Calculated properties

At the HSE06 level, a defect pair of tin replacing gallium and manganese replacing gallium in α-gallium(III) nitride (charge 0, spin 5/2, about C1 symmetry, nucleus: Ga with 4 N at 1.90 to 1.96 Å, 3.17 Å from the atom with the most spin, mean of 2 alike) shows a ⁶⁹Ga quadrupolar coupling constant CQ of -11.2 MHz, a ηQ of 0.30, a Voronoi spin population of the atom of 0.009 electrons, a s-projected spin magnetization within the atom's PAW sphere of 0.002 electrons, a l = 1 component of the spin population in the atom's PAW sphere of 0.003 electrons and a d-orbital spin population in the atom's PAW sphere of 0.003 electrons.